Crystal & Symmetry & Functional & Result \\
\hline
Pt12FeTi3 & P4/mmm, No. 123 & r²SCAN & avg. Bader charge (Ti) 1.70 e; avg. Bader charge (Fe) 1.03 e; avg. Bader charge (Pt) -0.51 e \\
CrKFr2F6 & Fm-3m, No. 225 & r2SCAN+U & avg. Bader charge (Fr) 0.94 e; avg. Bader charge (K) 0.89 e; avg. Bader charge (Cr) 2.05 e; avg. Bader charge (F) -0.80 e \\